First-principles data

* MgO, substitutional carbon impurity at the magnesium site, net charge +2, off-centre C in the optimised geometry: DFT (r2SCAN) minimum principal value of the onsite force-constant tensor Φ_ii of the carbon atom 21.3 eV/Å², intermediate principal on-site spring constant k_mid of carbon 67.8 eV/Å², on-site force constant of C along the stiffest direction 67.8 eV/Å²
* tetragonal rutile SnO2, substitutional carbon impurity at the tin site, neutral, C relaxed off-center, resembling a vacancy-interstitial pair: DFT (r2SCAN) minimum principal value of the onsite force-constant tensor Φ_ii of the carbon atom 21.6 eV/Å², intermediate principal on-site spring constant k_mid of carbon 60.9 eV/Å², on-site force constant of C along the stiffest direction 67.2 eV/Å²
* monoclinic HfO2 in P21/c, substitutional carbon impurity at the oxygen site, C relaxed away from the three-coordinate oxygen site, resembling a vacancy–interstitial complex, +4 charge state: hybrid DFT (HSE06) minimum principal value of the onsite force-constant tensor Φ_ii of the carbon atom 6.9 eV/Å², intermediate principal on-site spring constant k_mid of carbon 45.0 eV/Å², on-site force constant of C along the stiffest direction 51.7 eV/Å²
* 4H-SiC, 4H structure, k site of the C sublattice: DFT (PBEsol) isotropic on-site force constant of C 24.3 eV/Å²
* Si, interstitial carbon, q = +1, 1 unpaired spin: DFT (r2SCAN) minimum principal value of the onsite force-constant tensor Φ_ii of the carbon atom 3.8 eV/Å², intermediate principal on-site spring constant k_mid of carbon 26.2 eV/Å², on-site force constant of C along the stiffest direction 26.3 eV/Å²
* wurtzite AlN in P63mc, C on Al's site, charge -1, C relaxed off the site: DFT (PBEsol) minimum principal value of the onsite force-constant tensor Φ_ii of the carbon atom 18.6 eV/Å², intermediate principal on-site spring constant k_mid of carbon 19.3 eV/Å², on-site force constant of C along the stiffest direction 21.7 eV/Å²
* GaP, substitutional carbon impurity at the gallium site, net charge -1, off-centre C in the optimised geometry: DFT (PBEsol) (remark: from a small supercell, whose images affect the defect strongly) minimum principal value of the onsite force-constant tensor Φ_ii of the carbon atom 3.3 eV/Å², intermediate principal on-site spring constant k_mid of carbon 21.8 eV/Å², on-site force constant of C along the stiffest direction 21.8 eV/Å²
* c-In2O3, substitutional carbon impurity at the oxygen site, charge state +4, C relaxed off-center, resembling an interstitial–vacancy pair: hybrid DFT (HSE06) (remark: rough, as an atom is too loosely held to be harmonic) minimum principal value of the onsite force-constant tensor Φ_ii of the carbon atom 8.7 eV/Å², intermediate principal on-site spring constant k_mid of carbon 50.5 eV/Å², on-site force constant of C along the stiffest direction 60.9 eV/Å²
* alpha-Al2O3 in R-3c, substitutional carbon impurity at the oxygen site, q = -1, 1 unpaired spin: DFT (r2SCAN) minimum principal value of the onsite force-constant tensor Φ_ii of the carbon atom 14.0 eV/Å², intermediate principal on-site spring constant k_mid of carbon 27.8 eV/Å², on-site force constant of C along the stiffest direction 35.8 eV/Å²
* beta-Si3N4 in P63/m, C on N's site, 2c (on the threefold axis) N site, neutral, 1 unpaired electron: DFT (PBEsol) minimum principal value of the onsite force-constant tensor Φ_ii of the carbon atom 6.5 eV/Å², intermediate principal on-site spring constant k_mid of carbon 35.6 eV/Å², on-site force constant of C along the stiffest direction 35.6 eV/Å²
* BN in F-43m, substitutional carbon impurity at the nitrogen site, in the q = -1 charge state: hybrid DFT (HSE06) isotropic on-site force constant of C 46.8 eV/Å²
* monoclinic ZrO2 in P21/c, substitutional carbon impurity at the zirconium site, neutral, C relaxed off-center, resembling a vacancy-interstitial pair: hybrid DFT (HSE06) minimum principal value of the onsite force-constant tensor Φ_ii of the carbon atom 25.1 eV/Å², intermediate principal on-site spring constant k_mid of carbon 67.4 eV/Å², on-site force constant of C along the stiffest direction 82.4 eV/Å²